DFT results

Crystal  Symmetry  Case  Method  Remark  Result
Co₂GaHf₂InIr₂  P4̄m2  substitutional Pb on the In site, 1 of 4 replaced  GAM  doubtful: it includes the strain energy of another functional's geometry  ΔE_sub 1.33 eV
FeCo₄Ni₈ intermetallic  C2/m  -  AM05  -  density of states within about 0.4 eV of the Fermi energy 1.196 states/eV per atom; spin polarisation near the Fermi level -62.95 %; highest spin magnetic moment among all atomic sites 2.592 μB